First-principles data

the gas-phase ion-pair formation e⁻ + SnMe2(NH2) → SnMe(NH2)⁺ + CH3⁻ + e⁻ by B2GP-PLYP-D3(BJ)//ωB97X-D3(BJ) (remark: not checked against measurements) -> Eth (thermochemical, 0 K) 9.18 eV
dissociative electron attachment to gas-phase SiHClI yielding H⁻ and SiClI by CCSD(T)//ωB97X-D3(BJ) (remark: not checked against measurements) -> Eth (thermochemical, 0 K) 1.33 eV
gas-phase dissociative ionization e⁻ + Ta(O)Me2 → TaMe2 + O⁺ + 2 e⁻ by ωB97M-V//ωB97X-D3(BJ) (remark: not checked against measurements) -> Eth (thermochemical, 0 K) 21.92 eV
gas-phase dissociative electron attachment e⁻ + Ru(allyl)I(CO) → Ru(allyl)(CO)⁻ + I by r2SCAN-D4//ωB97X-D3(BJ) (remark: not checked against measurements; a ground state's spin is unsure) -> Eth (thermochemical, 0 K) 1.97 eV